DFT results

With r2SCAN, we obtain for P3Tc2 (20-1) (space group #12) (terminated by P over Tc) a workfunction of 5.5 eV.
Calculations on AlNbZn (110) (space group #74) (terminated by half a plane of Nb over ZnAl) with r2SCAN yield a workfunction of 4.2 eV.
With r2SCAN, we obtain for AgCa2Si3 (001) (space group #69) (terminated by AgSi over 2 Si) a workfunction of 4.9 eV.
With r2SCAN, we obtain for the (100) surface of CaPdIn2 (space group Cmcm) (ending in CaPdIn2 over CaPdIn2) a workfunction of 3.8 eV.
Calculations on the (001) surface of Fe14CoAl (space group Cmmm) (ending in Fe2CoAl over 4 Fe) with r2SCAN yield a workfunction of 4.7 eV.
Calculations on the (111) surface of Ca13Rh2 (space group P-1) (ending in Ca over Ca, Ca, Ca, Ca, Ca and Rh) with r2SCAN yield a workfunction of 2.6 eV.
With r2SCAN, we obtain for Al4Ge2NiY (10-11) (space group #166) (terminated by Y over Al) a workfunction of 3.4 eV.
Calculations on GaPtSc4Zn2 (10-11) (space group #166) (terminated by half a plane of Ga over Sc) with r2SCAN yield a workfunction of 3.6 eV.
With r2SCAN, we obtain for Fe6Si (10-11) (space group #166) (terminated by half a plane of Fe over Fe and Si) a workfunction of 4.0 eV.
Calculations on HfSn (111) (space group #198) (terminated by half a plane of Sn over Hf) with r2SCAN yield a workfunction of 3.9 eV.
Calculations on FeB-type titanium monoboride (001) (terminated by B over Ti) with r2SCAN yield a workfunction of 3.5 eV.
With r2SCAN, we obtain for Cu2InS2Se (001) (space group #9) (terminated by half a plane of Cu over 2 S) a workfunction of 5.4 eV.